Simulation summary

Formula, Method, Remark, "Adatom adsorption energy, E_ads = E(slab+atom) − E(slab) − E(atom) [eV]"
individual Nb adatom on top of the second pseudomorphic Nb layer on Ta(110), r2SCAN+rVV10, this method missed its lab check on metal adatoms; functionals disagree on its spin; the added element's arrangement is assumed, -5.273
"Pt adatom on Pt(111), 1.5% biaxial compression", GGA-PBEsol, the same calculation in r2SCAN+rVV10 missed its lab check on metal adatoms, -4.877
lone silver adatom on Ag(100), GGA-PBEsol, the same calculation in r2SCAN+rVV10 missed its lab check on metal adatoms, -2.518
isolated Ru adatom on W(110) with 25% Zr in the top layer, r2SCAN+rVV10, this method missed its lab check on metal adatoms; the added element's arrangement is assumed, -6.714
isolated W adatom on a pseudomorphic Ag monolayer on Ru(0001), GGA-PBEsol, "the same calculation in r2SCAN+rVV10 missed its lab check on metal adatoms; the adatom is metastable, as it's lower once it enters or rearranges the surface; the added element's arrangement is assumed", -2.814
a single Mo adatom on Cu(100) with Mo in a quarter of its top layer, r2SCAN+rVV10, this method missed its lab check on metal adatoms; the added element's arrangement is assumed, -4.228
a single Ru adatom on fcc Co(100), RPBE, the same calculation in r2SCAN+rVV10 missed its lab check on metal adatoms, -4.660
a single Rh adatom on two layers of pseudomorphic Ru on Rh(111), RPBE, the same calculation in r2SCAN+rVV10 missed its lab check on metal adatoms; the added element's arrangement is assumed, -4.416